DFT results

La8GaAl2 (C2/m) by DFT-r2SCAN → plasma frequency 2.09 eV, rms Fermi velocity 2.35 ×10⁵ m/s, resistivity times mean free path 28.7 ×10⁻¹⁶ Ω m², lowest plasma frequency 2.00 eV, highest plasma frequency 2.23 eV, resistivity times mean free path along best axis 26.4 ×10⁻¹⁶ Ω m²
Ca3Cu8Ga3 (C2/m) by DFT-r2SCAN → plasma frequency 4.40 eV, rms Fermi velocity 5.48 ×10⁵ m/s, resistivity times mean free path 15.0 ×10⁻¹⁶ Ω m², lowest plasma frequency 3.89 eV, highest plasma frequency 4.91 eV, resistivity times mean free path along best axis 11.6 ×10⁻¹⁶ Ω m²
BiZr$_2$Se$_6$ (#12) by r2SCAN+rVV10 → plasma frequency 1.62 eV, rms Fermi velocity 3.03 ×10⁵ m/s, resistivity times mean free path 63.5 ×10⁻¹⁶ Ω m², lowest plasma frequency 0.79 eV, highest plasma frequency 2.17 eV, resistivity times mean free path along best axis 34.7 ×10⁻¹⁶ Ω m²
HfNiIrGa (#119) by DFT-r2SCAN → plasma frequency 2.09 eV, rms Fermi velocity 2.67 ×10⁵ m/s, resistivity times mean free path 34.6 ×10⁻¹⁶ Ω m², lowest plasma frequency 1.80 eV, highest plasma frequency 2.58 eV, resistivity times mean free path along best axis 23.2 ×10⁻¹⁶ Ω m²